Computed values

With r²SCAN, we obtain for GaAl2N3 [I4/mmm] (biaxial ε∥ = -2.4%, (001) plane) a length of lattice vector a of 2.831 Å, a lattice parameter c of 12.60 Å, a D_calc of 5.452 g/cm³, a mean NN distance of 2.002 Å, a minimum distance from Al to its nearest neighbors of 2.002 Å and a largest Al–ligand distance in the first coordination shell of 2.119 Å. With HSE06, we obtain for Hg3SeTe2 [C2] a length of lattice vector a of 7.960 Å, a b lattice parameter of 4.792 Å, a lattice parameter c of 10.21 Å, a D_calc of 7.987 g/cm³ and a mean NN distance of 2.589 Å. With r²SCAN, we obtain for Pb3SnSe3Te [R3m] (biaxial ε∥ = -3%, (0001) plane) a length of lattice vector a of 4.270 Å. With r²SCAN, we obtain for PtPd2 [P-3m1] a length of lattice vector a of 2.761 Å, a lattice parameter c of 6.816 Å, a D_calc of 15.05 g/cm³ and a mean NN distance of 2.757 Å. With r²SCAN, we obtain for TaW5 [Cmmm] (uniaxially strained by -1.2% along [001]) a length of lattice vector a of 4.525 Å, a b lattice parameter of 9.601 Å, a lattice parameter c of 4.450 Å, a D_calc of 18.90 g/cm³, a mean NN distance of 2.731 Å and a minimum distance from Ta to its nearest neighbors of 2.748 Å. With r2SCAN+rVV10, we obtain for Cu2CrS4 [P-42m] (biaxial ε∥ = +2%, (001) plane) a length of lattice vector a of 5.311 Å, a lattice parameter c of 5.069 Å, a D_calc of 3.569 g/cm³, a mean NN distance of 2.167 Å, a minimum distance from Cr to its nearest neighbors of 2.126 Å and a largest Cr–ligand distance in the first coordination shell of 2.126 Å. Calculations on YRuCu [Imma] (biaxial ε∥ = -1%, (001) plane) with r²SCAN yield a length of lattice vector a of 5.031 Å, a b lattice parameter of 5.100 Å, a lattice parameter c of 7.873 Å, a D_calc of 8.336 g/cm³, a mean NN distance of 2.686 Å and a minimum distance from Ru to its nearest neighbors of 2.550 Å. With r²SCAN, we obtain for NaAlAsH [P63mc] a length of lattice vector a of 3.985 Å, a lattice parameter c of 10.81 Å, a D_calc of 2.812 g/cm³, a mean NN distance of 2.053 Å, a minimum distance from Al to its nearest neighbors of 1.657 Å and a largest Al–ligand distance in the first coordination shell of 1.657 Å.